Formula & System & Functional & Remark & Energy of the parent bulk crystal relative to the bulk monoclinic (P21/c) phase [meV per cation] \\
\hline
freestanding (100)-oriented nonpolar Pbcn ZrO$_{2}$ thin film with a thickness of 6 cation layers & hkl for a 5.0 × 5.6 × 5.2 Å cell, adsorbate-free, in-plane cell optimized, areas quoted as cleaved & r2SCAN on r2SCAN+rVV10 geometries & not checked against measurements & 125.9 \\
isolated slab with 4 metal-atom layers built from bulk ferroelectric Pca21 HfO$_{2}$ in the (101) orientation & [001] polar axis, 1×2 in-plane supercell, 1 extra O²⁻ on the positive surface and 1 missing from the negative surface per 73 Å² & r2SCAN+rVV10 & not checked against measurements & 44.8 \\
unsupported 8-cation-layer Hf$_{0.5}$Zr$_{0.5}$O$_{2}$ (100) slab cleaved from the tetragonal P42/nmc phase & Miller indices referred to a 3.6 × 3.6 × 5.2 Å cell, alternating Hf and Zr planes, 3 O replaced by NH per 37 Å² cell on each surface & PBEsol on r2SCAN+rVV10 geometries & not checked against measurements & 106.7 \\